Mo substituting for Hf in AlB2-type HfB2 [P6/mmm] (1 in 8) was studied in r2SCAN+SOC, where its substitutional energy equals 2.39 eV. Within r2SCAN, Na2TlPO4 [I-42m, no. 121] is found to have a volume per atom of 14.4 A^3/atom. A Ru_Co center in a sheet of CoO2 (1 in 12) was studied in BEEF-vdW, where its workfunction equals 7.95 eV. A P_S center in Y4SeS2 [R-3m, no. 166] (1 in 8) was studied in r2SCAN+SOC, where its substitutional energy equals 0.63 eV.